compound	symmetry	system	functional	remark	result
orthorhombic ordered AlP0.6As0.4	Imm2	-	r²SCAN	doubtful	average electron effective mass 0.32 m₀
Hf3N4	Pnma	-	r²SCAN	-	lowest Γ-point phonon frequency excluding acoustic modes (imaginary reported as negative) 46.13 cm^-1
orthorhombic Pb1 Se2 Sn3 Te2	Fmm2	-	HSE	-	volume per atom 31.2 Å3/atom
monoclinic In1 S3 Sc1	P2_1/m	-	rVV10	-	lowest Γ-point phonon frequency excluding acoustic modes (imaginary reported as negative) 28.77 cm^-1
Nb3CrC4	Pm-3m	+2% biaxial strain in the (001) plane, other dimensions held	LAK	-	total magnetic moment per atom 0.31 μ_B/atom
tetragonal Ag1 Pd2 Pt1	P4/mmm	-	HSE	-	calculated E_gap 0.00 eV
tetragonal CdAs2 (cadmium diarsenide)	I4_122	ε_[001] = -0.8%, uniaxial	GGA-PBEsol	-	volume per atom 24.5 Å3/atom
tetragonal Al5 Ta1 Ti1 Zr1	P4/mmm	-	r2SCAN-L	-	volume per atom 16.6 Å3/atom
Zr2InN MAX phase	-	ε_biax = +1.5% in the (0001) plane	r²SCAN	-	DOS near EF (about ±0.2 eV) 0.424 states/eV per atom; strain-induced change in total energy 5.977 meV/atom; mean biaxial stress (tension positive) 3.580 GPa
monoclinic Mo1 Zr5	C2/m	-	PET-OMat-S (machine-learned potential)	-	volume per atom 21.8 Å3/atom
cubic ordered Mg0.75Cd0.25Te	P-43m	ε_[111] = -1%, uniaxial	GGA-PBEsol	-	lowest Γ-point phonon frequency excluding acoustic modes (imaginary reported as negative) 38.89 cm^-1; average lattice thermal conductivity at 300 K 5.255 W m⁻¹ K⁻¹; κ_lat ⊥ c at 300 K 5.299 W m⁻¹ K⁻¹; c-axis component of the lattice thermal conductivity tensor at 300 K 5.169 W m⁻¹ K⁻¹; orientation-averaged phonon thermal conductivity at 300 K for isotopically pure material 5.354 W m⁻¹ K⁻¹
AlSc2Ga2N5	R-3m	-	GGA-PBEsol	doubtful	average lattice thermal conductivity at 300 K 7.785 W m⁻¹ K⁻¹; c-axis component of the lattice thermal conductivity tensor at 300 K 5.089 W m⁻¹ K⁻¹; orientation-averaged phonon thermal conductivity at 300 K for isotopically pure material 7.819 W m⁻¹ K⁻¹